Task: estimate the GGA-PBEsol result for the point defect Zr_Cu in CZTSe (Cu2ZnSnSe4) [I-42m] (1 in 10).
Answer: substitution energy -0.6 eV

Q: What does r2SCAN+rVV10 give for the point defect Zr_Y in B4 Sc1 Y1 [P6/mmm] (1 in 9)?
A: The substitution energy is -1.0 eV.

Q: What does mBEEF give for the point defect Pb_Al in Al2 Y3 Zn9 [C2/m] (1 in 4) (remark: doubtful: it includes the strain energy of another functional's geometry)?
A: The substitution energy is 0.6 eV.

Q: What does r²SCAN give for the point defect N_S (site 2 of 3) in Pb3 S4 Sn1 [Pmn21] (1 in 16)?
A: The substitution energy is 3.1 eV.

Q: What does r2SCAN+D3(BJ) give for the point defect W_Nb (site 2 of 2) in niobium trisulfide-I (1 in 8)?
A: The substitution energy is 2.5 eV.

Task: estimate the r²SCAN result for the point defect Mn_Mo (next to 2 Cu, 8 Mo and 4 Ru) in Cu1 Mo2 Ru1 [P4mm] (1 in 16) (remark: doubtful: it includes the strain energy of another functional's geometry).
Answer: substitution energy 0.2 eV

Task: estimate the r²SCAN result for the point defect Co_Rh (12-fold site) in P1 Rh3 Y1 [I4mm] (1 in 15).
Answer: substitution energy 1.0 eV

Task: estimate the mBEEF result for the point defect As_Se (site 1 of 2) in Be1 Cd1 Se2 [Pmc21] (1 in 16) (remark: doubtful: it includes the strain energy of another functional's geometry).
Answer: substitution energy 2.3 eV

Q: What does BEEF-vdW give for the point defect Cl_O in O1 Y3 [R-3c] (1 in 8)?
A: The substitution energy is 3.2 eV.

Q: What does optPBE-vdW give for the point defect P_S in uranium oxysulfide (UOS) [P4/nmm] (1 in 8) (remark: doubtful: it includes the strain energy of another functional's geometry)?
A: The substitution energy is 1.8 eV.

Q: What does r²SCAN give for the point defect Pb_In (site 1 of 2) in Al1 In3 P4 [I-42m] (1 in 12)?
A: The substitution energy is 1.7 eV.

Task: estimate the HSE result for P substituting for S (site 4 of 8) in Ta2WSnS8 [P1] (1 in 16) (remark: doubtful: it includes the strain energy of another functional's geometry).
Answer: substitution energy 0.9 eV

Q: What does GGA-PBEsol give for Al substituting for Ni (next to 8 Cu and 4 Ni) in RhNi5Cu6 [P2/m] (1 in 10)?
A: The substitution energy is -1.7 eV.

Q: What does r2SCAN+rVV10 give for Ag substituting for Mg in Mg2CdZn2Te5 [I-4m2] (1 in 10)?
A: The substitution energy is 2.7 eV.

Q: What does r²SCAN give for the point defect Cr_Co in Heusler TiCo2Al [Fm-3m] (1 in 16)?
A: The substitution energy is 1.3 eV.

Task: estimate the DFT-LDA result for the point defect Ca_Mg (14-fold site) in Ag4 Al1 Mg3 [I4/mmm] (1 in 15) (remark: doubtful: it includes the strain energy of another functional's geometry).
Answer: substitution energy 0.3 eV

Q: What does HSE give for Ge substituting for Sn in Au7AgSn2Sb2 [C2/m] (1 in 8) (remark: doubtful: it includes the strain energy of another functional's geometry)?
A: The substitution energy is 0.4 eV.

Task: estimate the HSE result for the point defect Ge_In in In1 S1 Sc3 [R-3m] (1 in 7) (remark: doubtful: it includes the strain energy of another functional's geometry).
Answer: substitution energy 0.6 eV

Task: estimate the SevenNet-l3i5 (machine-learned potential) result for the point defect P_O in rock-salt barium oxide (1 in 16).
Answer: substitution energy 4.9 eV

Task: estimate the HSE result for Cu substituting for Pb (site 1 of 2) in Pb2ZrNbO6 [R3m] (1 in 8) (remark: doubtful: the cell isn't fully relaxed).
Answer: substitution energy -0.2 eV

Task: estimate the GGA-PBEsol result for the point defect Ga_Sn in La3 O3 Sn1 [C2/m] (1 in 4) (remark: doubtful).
Answer: substitution energy 0.8 eV

Task: estimate the GGA-PBEsol result for a substitutional K impurity at the Rb site in RbCaH2F [P4/mmm, tetragonal] (site fraction 1/6).
Answer: substitution energy 0.1 eV

Q: What does HSE give for Sn substituting for As in BaTaRuAs2 [I-4m2] (1 in 10)?
A: The substitution energy is 1.6 eV.

Q: What does HSE06+D3(BJ) give for the point defect I_Se in Bi3 Sb1 Se1 Te5 [R3m] (1 in 4)?
A: The substitution energy is 0.4 eV.